Compound & Symmetry & Case & Theory & Ga-Sb bond length (most elongated bond) under a biaxial strain of 0% [Å] & Ga-Sb bond length (most elongated bond) under a biaxial strain of 0.8% [Å] & Ga-Sb bond length (most elongated bond) under a biaxial strain of 2% [Å] & Ga-Sb bond length (most elongated bond) under a biaxial strain of 4% [Å] & Ga-Sb bond length (most elongated bond) under a biaxial strain of 6% [Å] & Ga-Sb bond length (most elongated bond) under a biaxial strain of 8% [Å] \\
\hline
GaSb & No. 216 & isotropic in-plane tensile strain, (111) orientation, out-of-plane lattice spacing optimized & r2SCAN & 2.657 & 2.671 & 2.693 & 2.731 & 2.770 & 2.810 \\